DFT results

## Zr₂N₂O in #11, (001) plane strained biaxially by +3%
r2SCAN results
energy relative to the unstrained cell: 29.01 meV/atom
mean in-plane stress, positive in tension: 11.72 GPa

## Sn₂SSe in #166
PBE results
remark: doubtful: it includes the strain energy of another functional's geometry
formation energy: -0.4 eV per atom

## Sn₄AsF₄Cl in #8, (010) plane strained biaxially by +3%, remaining dimensions unchanged
HSE06@PBE results
theoretical band gap: 1.1 eV

## Ni₃PdSi₄ in #6, (100) plane strained biaxially by +2.25%
PBE results
lattice constant a: 5.219 Å
lattice constant b: 3.447 Å
lattice constant c: 5.918 Å
density: 6.157 g/cm³
mean distance to the nearest neighbour: 2.338 Å
shortest distance from Si to its first shell of neighbours: 2.271 Å

## TaHf₅C₄ in #156, lattice fixed to that of Ti₅TaC₄
PBE results
density of states within about 0.2 eV of the Fermi level: 0.388 states/eV per atom

## KNbO3 in Amm2
GW (G₀W₀@PBE) results
theoretical band gap: 3.2 eV

## AlGa₂Sb₃ in #119, (001) plane strained biaxially by -2%
PBEsol results
energy relative to the unstrained cell: 6.418 meV/atom
mean in-plane stress, positive in tension: -1.785 GPa

## CaI₂, nanosheet
r2SCAN results
theoretical band gap: 4.3 eV

## SnPbS₂ in #166, lattice fixed to that of PbSnSe₂
PBE results
remark: without LO-TO splitting
highest zone-center phonon: 194 cm⁻¹

## ilmenite-type MnGeO₃ in #148, (0001) plane strained biaxially by +2.4%, remaining dimensions unchanged
PBE results
magnetic moment: 0.0 μB per atom

## CoNiB2 in Amm2, +1.5% biaxial strain in the (001) plane
PBEsol results
volume: 8 Å³ per atom

## NiCo₂Fe in #123
r2SCAN results
magnetic moment: 1.8 μB per atom